Computed values

crystal	case	method	remark	EB(W 4f, with defect) − EB(W 4f, same atom without defect) [eV]	initial-state part of the defect-induced W 4f BE shift (same atom, with vs. without the defect) [eV]	final-state relaxation contribution to the W 4f BE shift vs. the same atom with no defect [eV]
orthorhombic Hf0.5Zr0.5O2 between W(001) electrodes	W atom (bonded to 8 W at 2.51 to 3.32 Å and 2 Hf at 3.04 to 3.53 Å; 2.0 Å from the defect's centre; in the electrode's outer plane that the polarization points towards) at an O vacancy (2.0 Å into the orthorhombic Hf0.5Zr0.5O2 from the electrode's outer plane that the polarization points towards) in a stack	PBEsol ΔSCF on r²SCAN geometries	atoms' shifts narrowly missed their lab check; one small model of the interface	-0.23	-0.23	0.00